DFT results

[SCAN] PRhRu (F-43m, cubic): electronic density of states near the Fermi level (within about 0.2 eV) = 0.931 states/eV per atom, mean Fermi velocity ⟨vF⟩ = 4.836 10⁵ m/s
[r²SCAN] FeMnNb (Imma, orthorhombic), uniaxial strain ε = -1% along [100]: electronic density of states near the Fermi level (within about 0.2 eV) = 1.204 states/eV per atom, strain energy per atom = 1.140 meV per atom, axial stress under uniaxial loading (tensile positive) = -2.834 GPa
[r2SCAN+rVV10] CaRuPtSi2 (I-4m2): electronic density of states near the Fermi level (within about 0.2 eV) = 0.288 states/eV per atom
[PBEsol] Ge2PbSi (Amm2, orthorhombic), uniaxial strain ε = +0.8% along [100]: electronic density of states near the Fermi level (within about 0.2 eV) = 0.088 states/eV per atom, strain energy per atom = 0.345 meV per atom, axial stress under uniaxial loading (tensile positive) = 0.644 GPa
[PBEsol] Al4IrNi2Ru (Pmm2, orthorhombic), +2.25% biaxial strain in (001), no Poisson relaxation: electronic density of states near the Fermi level (within about 0.2 eV) = 0.454 states/eV per atom, strain energy per atom = 17.74 meV per atom, mean biaxial stress (tension positive) = 9.594 GPa
[SCAN] FeV3 (Pm-3n, cubic), lattice fixed to that of V3Rh (remark: doubtful): electronic density of states near the Fermi level (within about 0.2 eV) = 0.909 states/eV per atom
[optB88-vdW] Zr3TiC2Pb2 (P3m1): electronic density of states near the Fermi level (within about 0.2 eV) = 0.500 states/eV per atom
[LDA] Nb2NiS4Se2 (C2/m, monoclinic), +1.2% shear, axes [001] and [010]: electronic density of states near the Fermi level (within about 0.2 eV) = 0.195 states/eV per atom